Simulation summary

Q: What does TASK give for AlGa$_{4}$In$_{2}$P$_{7}$ (space group Imm2)?
A: The hole mass (harmonic mean over directions) is 0.327 m_e.

Q: What does DFT (PBEsol) give for Ba$_{2}$NbO$_{7}$Ta (space group Cm)?
A: The hole mass (harmonic mean over directions) is 2.514 m_e, the shear modulus (Hill average) is 15.53 GPa, the Young's modulus (Hill average) is 42.56 GPa, the highest zone-centre vibration of the computed cell is 897.1 cm⁻¹, the Poisson's ratio (Hill average) is 0.370 and the longitudinal speed of sound in a polycrystal is 3.889 km/s.

Q: What does vdW-DF3-opt1 give for Ga2AlBN4 (space group P3m1)?
A: The hole mass (harmonic mean over directions) is 0.611 m_e.

Task: estimate the DFT (PBEsol) result for PbS$_{2}$Zn (space group Pmn2$_{1}$).
Answer: hole mass (harmonic mean over directions) 0.786 m_e

Task: estimate the DFT (PBEsol) result for LiLaS2 (space group P-3m1) (remark: doubtful).
Answer: hole mass (harmonic mean over directions) 0.745 m_e

Task: estimate the GLLB-SC result for Be$_{2}$HgSe$_{4}$Zn (space group I$\bar{4}$).
Answer: hole mass (harmonic mean over directions) 0.341 m_e

Task: estimate the DFT (PBEsol) result for BVO4 (space group I41/amd).
Answer: hole mass (harmonic mean over directions) 1.872 m_e, shear modulus (Hill average) 175.6 GPa, Young's modulus (Hill average) 434.1 GPa, elastic constant C11 525.8 GPa and elastic constant C12 61.56 GPa

Task: estimate the TASK result for LiYAuAl (space group F-43m).
Answer: hole mass (harmonic mean over directions) 0.306 m_e

Task: estimate the TPSS result for LiPtScSn (space group F$\bar{4}$3m).
Answer: hole mass (harmonic mean over directions) 0.341 m_e

Task: estimate the DFT (PBEsol) result for HgSSe$_{2}$TeZn$_{3}$ (space group Pmm2).
Answer: hole mass (harmonic mean over directions) 0.134 m_e, shear modulus (Hill average) 24.18 GPa, Young's modulus (Hill average) 63.94 GPa, highest zone-centre vibration of the computed cell 308.9 cm⁻¹, energy of mixing from Hg4SSe2Te and Zn4SSe2Te in the Pmm2 structure 13.06 meV/atom and Poisson's ratio (Hill average) 0.322

Q: What does mTASK give for Ba$_{2}$CdO$_{3}$ (space group Immm) (remark: doubtful)?
A: The hole mass (harmonic mean over directions) is 0.982 m_e.

Task: estimate the DFT (r2SCAN) result for AuCs$_{2}$F (space group R$\bar{3}$m).
Answer: hole mass (harmonic mean over directions) 2.646 m_e

Task: estimate the AM05 result for Na3Li3H4At2 (space group C222).
Answer: hole mass (harmonic mean over directions) 0.775 m_e

Task: estimate the r2SCAN+D3(BJ)-ATM result for C$_{6}$Si$_{5}$Ti (space group P3m1).
Answer: hole mass (harmonic mean over directions) 0.755 m_e

Task: estimate the DFT (r2SCAN) result for C$_{4}$Ge$_{3}$Ti (space group R3m).
Answer: hole mass (harmonic mean over directions) 0.499 m_e

Task: estimate the TM result for AlGaNSb (space group Cc) (remark: doubtful).
Answer: hole mass (harmonic mean over directions) 1.541 m_e